We ran PBE+D3 on ordered In0.25Ga0.75S (P3m1) and found that its effective mass of electrons is 0.18 m_0.

When BaTiO3 (I4/m) (ε_biax = -2% in the (001) plane) is calculated with AM05 (remark: doubtful), the effective mass of electrons is 2.36 m_0. As measured, unstrained BaTiO3 (P4mm) has an electron mass of 6.5 m_e.

When Ge3Hf3N8 (P-6) (ε_biax = -2% in the (0001) plane) is calculated with GGA-PBE, the effective mass of electrons is 0.32 m_0.

When Pb4Zn2SeTe5 (Pm) (-0.5% uniaxial strain along [100]) is calculated with GGA-PBE (remark: doubtful), the effective mass of electrons is 0.39 m_0.

When SnSiO4 (C2) is calculated with GGA-PBEsol, the effective mass of electrons is 0.65 m_0.

We ran GLLB-SC on ScGe2SbTe5 (P3m1) and found that its effective mass of electrons is 0.58 m_0.

When MgSc2SiO6 (P-6m2) is calculated with vdW-DF-C09, the effective mass of electrons is 0.61 m_0.

When ordered In0.5Al0.5P (P-4m2) is calculated with LDA (VWN), the effective mass of electrons is 0.13 m_0.